1. amorphous SiO2 with 4.1 OH per nm², band of the antisymmetric deformation of CH3 bonded to O (6 modes per cell) at the reacting site after the step O-H* + Si(nPr)(OMe)3 → O-Si(OMe)3* + C3H8, 1.5 nm² cell: r2SCAN+rVV10 (remark: not checked against measurements; one small patch, and a learned potential made the glass; the product may have lower forms) IR intensity per cell from the dynamic dipole normal to the surface 13 km/mol
2. β-Si3N4(0001) with 6.0 NH2 and 6.0 NH per nm², band of the antisymmetric N-H stretch of hydrogen-bonded NH2 bonded to Si (one mode per cell) at the reacting site after the step N-H* + Ru(EtCp)(dmpd) → N-Ru(EtCp)* + Hdmpd (dmpd = 2,4-dimethylpentadienyl), 1.5 nm² cell: rev-vdW-DF2 (remark: not checked against measurements; the product may have lower forms) IR intensity per cell from the dynamic dipole normal to the surface 15 km/mol
3. OH-terminated amorphous InGaZnO4 (6.9 OH nm⁻²), band of the bend of OH bonded to Ga and In (the highest in wavenumber of 4 such; one mode per cell) at the reacting site before the step O-H* + MoO2Cl2 → O-MoO2Cl* + HCl, 1.2 nm² supercell: GGA-PBEsol (remark: not checked against measurements; one small patch, and a learned potential made the glass) IR intensity per cell from the dynamic dipole normal to the surface 5.7 km/mol
4. OH-functionalized Si(111) surface with one group bonded to each top-layer Si, band of the torsion of OH bonded to Si (2 modes per cell) at the reacting site before the step O-H* + SiMe3(NMe2) → O-SiMe3* + HNMe2, 1.2 nm² supercell: GGA-PBEsol (remark: not checked against measurements; an idealized termination; less sure, as it couples to atoms that were held; rough, from few k-points) in-plane infrared intensity I_x + I_y per cell 2.1 km/mol